Calculated properties

Task: estimate the r²SCAN+rVV10 result for monoclinic AuLaS₃Sr (No. 11).
Answer: conduction-band effective mass along b 0.27 m0, effective electron mass at 20° to the a direction 0.37 m0 and me* at 9° from [101] 1.0 m0